{"compound": "Sr3SbBO3", "space_group": "P63/mmc", "system": "start: r²SCAN", "method": "GW (G0W0@r2SCAN)", "calculated band gap [eV]": 3.73}
{"compound": "(CO2)(TeF6)", "space_group": "Cmmm", "method": "DD-r2SCANH with spin-orbit coupling", "calculated band gap [eV]": 8.86}
{"compound": "Cd2GeTe4", "space_group": "P-42m, #111", "method": "HSE06 hybrid DFT", "calculated band gap [eV]": 1.04}
{"compound": "B4O8Th", "space_group": "Pnma, #62", "method": "HSE06 hybrid DFT", "calculated band gap [eV]": 6.76}
{"compound": "NiS14Ti6", "space_group": "R-3, #148", "method": "HSE06+D3", "calculated band gap [eV]": 0.49}
{"compound": "Co2S3Se", "space_group": "P2_1, #4", "method": "r2SCAN meta-GGA", "calculated band gap [eV]": 0.00}
{"compound": "YAgBr2Cl2", "space_group": "Cmmm", "method": "HSEsol", "calculated band gap [eV]": 3.59}
{"compound": "BeF4LuO4PZn", "space_group": "I-4m2, #119", "method": "HSE06 hybrid DFT", "calculated band gap [eV]": 6.31}
{"compound": "NORe3", "space_group": "P-3m1, #164", "method": "r2SCAN meta-GGA", "calculated band gap [eV]": 0.00}
{"compound": "As2BaBe2", "space_group": "I4/mmm, #139", "method": "r2SCAN+rVV10", "calculated band gap [eV]": 0.36}
{"compound": "Rb2SiTe3", "space_group": "C2/m, #12", "method": "HSE06 hybrid DFT", "calculated band gap [eV]": 1.55}
{"compound": "Be4O7Zn3", "space_group": "Cmc2_1, #36", "method": "r2SCAN meta-GGA", "calculated band gap [eV]": 3.78}
{"compound": "HS6Ta3Tl2", "space_group": "P6_3/mcm, #193", "method": "HSE06 hybrid DFT", "calculated band gap [eV]": 0.00}
{"compound": "KO8Pa3", "space_group": "R-3m, #166", "method": "HSE06 hybrid DFT", "calculated band gap [eV]": 4.62}
{"compound": "AsLiO4Zn", "space_group": "I-4, #82", "method": "HSE06 hybrid DFT", "calculated band gap [eV]": 5.19}
{"compound": "GaMg15Te16", "space_group": "C2/m, #12", "method": "HSE06 hybrid DFT", "calculated band gap [eV]": 2.51}